According to r2SCAN meta-GGA, Sr3IrZn2 (space group Pnma) has an average QTAIM charge of Sr of 1.24 e, an average QTAIM charge of Ir of -1.86 e and an average QTAIM charge of Zn of -0.93 e.

According to r2SCAN meta-GGA, ZrTa3 (space group Cmmm) has an average QTAIM charge of Zr of 0.52 e and an average QTAIM charge of Ta of -0.17 e.

According to r2SCAN+rVV10, CuC4N10H10Br2 (space group P-1) has an average QTAIM charge of Cu of 1.01 e, an average QTAIM charge of C of 0.93 e, an average QTAIM charge of N of -0.60 e, an average QTAIM charge of H of 0.24 e and an average QTAIM charge of Br of -0.58 e.

According to r2SCAN+rVV10, Ca7SeBr12 (space group R-3) has an average QTAIM charge of Ca of 1.55 e, an average QTAIM charge of Se of -1.48 e and an average QTAIM charge of Br of -0.78 e.

According to r2SCAN+rVV10, K4Y3US8 (space group R-3m) has an average QTAIM charge of K of 0.80 e, an average QTAIM charge of Y of 2.03 e, an average QTAIM charge of U of 1.94 e and an average QTAIM charge of S of -1.40 e.

At the r2SCAN meta-GGA level, Ca3Au4In4 (space group Immm) shows an average QTAIM charge of Ca of 1.44 e, an average QTAIM charge of Au of -1.32 e and an average QTAIM charge of In of 0.24 e.

According to r2SCAN meta-GGA, ScRh4Ge6 (space group I-42m) has an average QTAIM charge of Sc of 1.67 e, an average QTAIM charge of Rh of -0.75 e and an average QTAIM charge of Ge of 0.22 e.

At the r2SCAN meta-GGA level, FeIr2 (space group C2/m) shows an average QTAIM charge of Fe of 0.75 e and an average QTAIM charge of Ir of -0.37 e.